DFT results

Lu2Y3In3 in No. 193 by r²SCAN => spin polarization P of the electric current (P < 0 for minority spin) -20 %, minimum plasma frequency over all directions 1.10 eV, maximum directional plasma frequency ωp,max 2.09 eV, resistivity–MFP product 43.4 10⁻¹⁶ Ω m², ρ × λ (best axis) 24.6 10⁻¹⁶ Ω m², ρλ along the worst axis 70.2 10⁻¹⁶ Ω m²
LaRh3B2 in No. 191 by r²SCAN => spin polarization P of the electric current (P < 0 for minority spin) 0.0 %, minimum plasma frequency over all directions 3.37 eV, maximum directional plasma frequency ωp,max 7.40 eV, resistivity–MFP product 10.8 10⁻¹⁶ Ω m², ρ × λ (best axis) 5.4 10⁻¹⁶ Ω m², ρλ along the worst axis 21.6 10⁻¹⁶ Ω m²
BaInGe5 in No. 36 by r2SCAN+rVV10 => spin polarization P of the electric current (P < 0 for minority spin) 0.0 %, √⟨v_F²⟩ 6.78 10⁵ m/s, minimum plasma frequency over all directions 1.29 eV, resistivity–MFP product 35.5 10⁻¹⁶ Ω m², ρ × λ (best axis) 14.4 10⁻¹⁶ Ω m², ρλ along the worst axis 151.9 10⁻¹⁶ Ω m²
CrB-type vanadium monoboride by r²SCAN => spin polarization P of the electric current (P < 0 for minority spin) 0.0 %
Chevrel-phase YMo6S8 by r²SCAN => spin polarization P of the electric current (P < 0 for minority spin) 0.0 %, minimum plasma frequency over all directions 1.04 eV, maximum directional plasma frequency ωp,max 2.11 eV, resistivity–MFP product 47.1 10⁻¹⁶ Ω m², ρ × λ (best axis) 23.2 10⁻¹⁶ Ω m², ρλ along the worst axis 97.7 10⁻¹⁶ Ω m²
Mg5Ga3 in I4/mcm by r²SCAN => spin polarization P of the electric current (P < 0 for minority spin) 0.0 %
BaAuGe in No. 194 by r2SCAN+rVV10 => spin polarization P of the electric current (P < 0 for minority spin) -6 %, √⟨v_F²⟩ 5.14 10⁵ m/s, minimum plasma frequency over all directions 1.68 eV, resistivity–MFP product 16.0 10⁻¹⁶ Ω m², ρ × λ (best axis) 11.7 10⁻¹⁶ Ω m², ρλ along the worst axis 58.6 10⁻¹⁶ Ω m²
KMo3S6 in No. 189 by r2SCAN+rVV10 => spin polarization P of the electric current (P < 0 for minority spin) 0.0 %, √⟨v_F²⟩ 2.29 10⁵ m/s, minimum plasma frequency over all directions 1.53 eV, resistivity–MFP product 25.7 10⁻¹⁶ Ω m², ρ × λ (best axis) 21.7 10⁻¹⁶ Ω m², ρλ along the worst axis 40.6 10⁻¹⁶ Ω m²
CaPd3 in Pm-3m by r²SCAN => spin polarization P of the electric current (P < 0 for minority spin) 0.0 %, minimum plasma frequency over all directions 4.48 eV, maximum directional plasma frequency ωp,max 4.48 eV, resistivity–MFP product 13.4 10⁻¹⁶ Ω m², ρ × λ (best axis) 13.4 10⁻¹⁶ Ω m², ρλ along the worst axis 13.4 10⁻¹⁶ Ω m²
YZn2 in Imma by r2SCAN+rVV10 => spin polarization P of the electric current (P < 0 for minority spin) 0.0 %, √⟨v_F²⟩ 4.93 10⁵ m/s, minimum plasma frequency over all directions 3.74 eV, resistivity–MFP product 15.2 10⁻¹⁶ Ω m², ρ × λ (best axis) 12.8 10⁻¹⁶ Ω m², ρλ along the worst axis 17.4 10⁻¹⁶ Ω m²
YAlGe in Cmcm by r²SCAN => spin polarization P of the electric current (P < 0 for minority spin) 0.0 %, minimum plasma frequency over all directions 3.38 eV, maximum directional plasma frequency ωp,max 4.76 eV, resistivity–MFP product 21.1 10⁻¹⁶ Ω m², ρ × λ (best axis) 15.3 10⁻¹⁶ Ω m², ρλ along the worst axis 30.0 10⁻¹⁶ Ω m²
Sc5Tl3 in No. 193 by r²SCAN => spin polarization P of the electric current (P < 0 for minority spin) 0.0 %, minimum plasma frequency over all directions 1.60 eV, maximum directional plasma frequency ωp,max 1.61 eV, resistivity–MFP product 31.6 10⁻¹⁶ Ω m², ρ × λ (best axis) 31.5 10⁻¹⁶ Ω m², ρλ along the worst axis 31.7 10⁻¹⁶ Ω m²
CaGeN in No. 129 by r2SCAN+rVV10 => spin polarization P of the electric current (P < 0 for minority spin) 0.0 %
YRhSi2 in No. 71 by r²SCAN => spin polarization P of the electric current (P < 0 for minority spin) 0.0 %, minimum plasma frequency over all directions 1.95 eV, maximum directional plasma frequency ωp,max 4.89 eV, resistivity–MFP product 24.7 10⁻¹⁶ Ω m², ρ × λ (best axis) 11.7 10⁻¹⁶ Ω m², ρλ along the worst axis 58.2 10⁻¹⁶ Ω m²
Hf2CAs in P63/mmc by r²SCAN => spin polarization P of the electric current (P < 0 for minority spin) 0.0 %
La4Y2B2N7 in C2/m by r2SCAN+rVV10 => spin polarization P of the electric current (P < 0 for minority spin) 0.0 %, √⟨v_F²⟩ 4.46 10⁵ m/s, minimum plasma frequency over all directions 0.84 eV, resistivity–MFP product 80.7 10⁻¹⁶ Ω m², ρ × λ (best axis) 38.1 10⁻¹⁶ Ω m², ρλ along the worst axis 276.7 10⁻¹⁶ Ω m²